compound; symmetry; system; theory; remark; energy of substitution [eV]
wurtzite-stannite HgCu2SiSe4; -; Sn_Si, sublattice concentration 1/4; LDA; doubtful: it includes the strain energy of another functional's geometry; 0.42
chalcopyrite CdGeP2; I-42d; N substituting for P, 1 in 16; r2SCAN; -; 1.04
MoN; #156; H_N, sublattice concentration 1/18; r2SCAN; -; 0.26
cubic double perovskite TaAlSr2O6; -; In_Sr, sublattice concentration 1/8; LDA; doubtful: it includes the strain energy of another functional's geometry; 6.10
eldfellite (FeNaS2O8); -; Co_Fe, sublattice concentration 1/4; PBEsol; not the ground state; 1.16
Ge2SnTe4; #2; Bi_Ge, sublattice concentration 1/10; LDA; doubtful: it includes the strain energy of another functional's geometry; -0.12
AlGaSc; #187; Hf_Sc, sublattice concentration 1/12; PET-OMat-S (machine-learned potential); -; 0.54
reidite (ZrSiO4); -; In_Si, sublattice concentration 1/10; PBEsol; -; 6.45
PdSO4; #15; As_O (site 2 of 2), sublattice concentration 1/32; PBEsol; -; 2.91
SnCoNa2O4; #10; Cl_O (3-fold site), sublattice concentration 1/16; SCAN+rVV10; doubtful: it includes the strain energy of another functional's geometry; 2.88
ZnIrSr2; #160; La_Sr (site 1 of 2), sublattice concentration 1/14; BLYP; doubtful: it includes the strain energy of another functional's geometry; -0.24
orthorhombic ZnCu2SiS4; -; Cd_Zn, sublattice concentration 1/4; PET-OMat-S (machine-learned potential); -; 0.37
ZnPt2MgBa; #119; Au_Pt, sublattice concentration 1/10; PET-OMAD-S (machine-learned potential); -; 0.29
LiInPb2O6; R3; Sn substituting for In, 1 in 4; r2SCAN+rVV10; -; -0.64
La2YLuO6; P21/c; Ti substituting for Lu, 1 in 4; HSE06; -; 1.45
NiPtIrHf; #47; Fe_Pt, sublattice concentration 1/8; optPBE-vdW; doubtful: it includes the strain energy of another functional's geometry; 1.28